| Crystal | Symmetry | Method | Magnetic moment per atom [Bohr magnetons per atom] |
|---|---|---|---|
| Cs₂Tl₂V₂O₇ | P3m1 | r2SCAN meta-GGA | 0.00 |
| Rb₃TaO₄ | R3m | r2SCAN meta-GGA | 0.00 |
| Ba₂ZnSi | P6₃/mmc | r2SCAN meta-GGA | 0.04 |
| MgH₂ | I4₁/amd | r2SCAN meta-GGA | 0.00 |
| SrZnH | Cmcm | r2SCAN+rVV10 | 0.00 |
| KAg₂VO₄ | I4̄2m | r2SCAN meta-GGA | 0.00 |
| BaSbO₃Br | R3̄ | r2SCAN meta-GGA | 0.00 |
| BaAgAu | P6̄m2 | r2SCAN meta-GGA | 0.00 |
| PbPdF4 | I4/mcm | r2SCAN+rVV10 | 0.00 |
| K₄Ge₂SiTe₆ | P1 | r2SCAN meta-GGA | 0.00 |
| BaMgGa | P6̄2m | r2SCAN meta-GGA | 0.00 |
| BaTaTe3 | P63/mmc | r2SCAN+rVV10 | 0.00 |